Crystal & Symmetry & System & Theory & Calculated E$_{gap}$ [eV] \\
\hline
Ni3Sb & Pm-3m & (111) surface, 4.2 Å film & HSE & 0.0 \\
Y$_{2}$GaSi$_{2}$(100) surface & Immm & film 8.0 angstroms in thickness & HSE & 0.0 \\